DFT results

At the DFT-r2SCAN level, rock-salt zirconium monoxide in Fm-3m, cubic shows a ΔHf of -2.44 eV/atom. According to DFT-HSE06, InGaS3 in P61, hexagonal has a ΔHf of -0.75 eV/atom.